Calculated properties

According to HSE06, hydrogen interstitial close to the amorphous SiO₂/amorphous InGaZnO₄ interface (1.0 Å inside a-InGaZnO₄ from interface 1, coordinated by 1 O (q = +1) or 2 Ga (q = -1)) (remark: one site in one model; one charge is only metastable; this method missed its lab check; includes rebonding) has a vertical charge transition level above the VBM of amorphous InGaZnO₄ (charge 0 → +1) of -0.15 eV, a reorganisation energy released in charge state +1 after vertical charge transition from 0 of 6.02 eV and a mass-weighted displacement ΔQ between charge states +1 and 0 of 16.0 amu^½ Å.